compound & symmetry & theory & net magnetization [μB/atom] \\
\hline
Sr$_2$AgCoN$_2$ & Pmmm, #47 & DFT (r2SCAN) & 0.00 \\